Q: What does r2SCAN+U give for Cu₂BeO₄ in No. 141?
A: The volume is 9.4 A^3/atom.